Computed values

| Crystal | Case | Method | Remark | Result |
|---|---|---|---|---|
| clean (110) facet of W | tetrakis(dimethylamido)hafnium adsorbed on a full inhibitor layer of (dimethylamino)dimethyl(3,3,3-trifluoropropyl)silane (bound by SiMe2(C2H4CF3)(NMe2) → SiC6H13NF3* + CH3*; 1.3 per nm²), surface cell area 1.48 nm² | transition-state theory on optB88-vdW//r²SCAN+rVV10 | not checked against measurements; the inhibitors move aside, over an unknown barrier; with estimated vibrations | molecular desorption activation energy from the local Arrhenius slope at 250 °C 1.27 eV; log10 of the rate coefficient for molecular desorption in s⁻¹ at 150 °C 3.9; log10 of the rate coefficient for molecular desorption in s⁻¹ at 250 °C 6.9; log10 of the rate coefficient for molecular desorption in s⁻¹ at 350 °C 8.8 |
| amorphous HfO2 with 6.7 OH per nm² | reaction C7H8N* + H* → toluidine at a full inhibitor layer of p-toluidine (bound by toluidine + OH* → C7H8N* + H2O; 4.2 per nm²), 1.19 nm² cell | r²SCAN+rVV10 | one patch of a glass that a learned potential made | H–N separation at the saddle point for the bond that forms 1.31 Å; O–H separation at the saddle point for the bond that breaks 1.18 Å; N–Hf separation at the saddle point for the bond that breaks 2.33 Å; minimum possible magnitude of the transition state's imaginary frequency 1030 cm^-1; ΔE_ZPE‡ -0.11 eV |
| methylated a-SiO2 (SiOCH model) with 2.8 Si-CH3 and 1.4 OH per nm² | reaction CCTBA → Co2(CO)5(C6H10)* + CO (CCTBA = dicobalt hexacarbonyl tert-butylacetylene) at a full inhibitor layer of (dimethylamino)trimethylsilane (bound by SiMe3(NMe2) + H* → SiC3H9* + C2H7N; 0.7 per nm²), surface cell area 1.45 nm² | r²SCAN+rVV10 | one patch of a glass that a learned potential made; the slab may have a lower form | Bader net atomic charge of the reacting O at the saddle point -1.65 e; Bader net atomic charge of the reacting Co at the saddle point 0.77 e; Bader net atomic charge of the reacting C at the saddle point 1.15 e |
| clean TiN(100) | (1,3-cyclohexadiene)(p-cymene)ruthenium adsorbed on a full inhibitor layer of acetic acid (bound by AcOH → C2H3O2* + ½ H2; 5.6 per nm²), surface cell area 1.78 nm² | transition-state theory on r²SCAN+rVV10 | not checked against measurements; with estimated vibrations | log10 of the rate coefficient for molecular desorption in s⁻¹ at 150 °C 12.2 |